Simulation summary

At the MACE-MPA-0 (machine-learned potential) level, BrCl2I3In2Mg2 (space group Fmmm) shows a ΔHf of -1.15 eV/atom.

At the PBEsol level, AuBSe2 (space group I-42d) shows a ΔHf of 0.07 eV/atom.

According to RPA@PBEsol, MoSi2-type AlAu2 (space group I4/mmm) (remark: doubtful: it includes the strain energy of another functional's geometry) has a ΔHf of -0.33 eV/atom. In the lab, AlAu2 (γ) shows a formation enthalpy of -104.7 kJ/mol, or -0.3617 eV/atom.

According to r²SCAN, K4Na4OSSe2 (space group I4mm) has a ΔHf of -1.24 eV/atom.

At the rVV10 level, S4Se2Zr3 (space group C2/m) shows a ΔHf of -1.57 eV/atom.

At the SCAN level, LaBiAl2O6 (space group Imm2) (remark: doubtful: it includes the strain energy of another functional's geometry) shows a ΔHf of -3.01 eV/atom.

At the RPA@r2SCAN level, O4SiSn (space group Cmmm) shows a ΔHf of -2.30 eV/atom.

At the optB88-vdW level, HgIn2Se4 (space group P-42m) shows a ΔHf of -0.44 eV/atom.

At the PET-MAD-S 1.6 (machine-learned potential) level, Br5ClRb2Zr (space group I4mm) shows a ΔHf of -2.04 eV/atom.

At the SevenNet-l3i5 (machine-learned potential) level, Cd2Pb2SSe3 (space group R3m) shows a ΔHf of -0.51 eV/atom.

According to LDA, W2GaSi3 (space group P4mm) has a ΔHf of -0.30 eV/atom.

According to HSE06, Ge5SiSn4 (space group Cm) has a ΔHf of 0.07 eV/atom.

According to rVV10, I6Na2Pt (space group R-3) has a ΔHf of -0.99 eV/atom.

At the PBEsol level, Au3BrSe3Te (space group R3m) (remark: doubtful: it relaxed to a cell whose proportions differ from the given one's by over 8%) shows a ΔHf of 0.06 eV/atom.

At the SOGGA level, AsGaIn4P4 (space group Imm2) shows a ΔHf of -0.18 eV/atom.

According to PBEsol, CoGeLa2 (space group R3m) has a ΔHf of -0.45 eV/atom.